| Compound | Symmetry | System | experiment | Theory | Result |
|---|---|---|---|---|---|
| Bi$_{2}$O$_{2}$Se | No. 139 | under +1.5% shear between [001] and [110] | - | GLLB-SC | computed band gap 1.64 eV |
| MoAlO$_{4}$ | No. 65 | - | - | GGA-PBEsol | volume per atom 9.8 Å³/atom |
| K$_{2}$TeS$_{3}$ | No. 9 | - | - | HISS | computed minimum direct band gap 3.631 eV |
| SnSe2 | R-3m | at 1.5 GPa | SnSe2 (CdI2 type, P-3m1) at ambient pressure: smallest direct gap = 1.97 eV (single crystal, 77 K, allowed direct transitions, optical absorption edge) | HSE | computed minimum direct band gap 1.037 eV |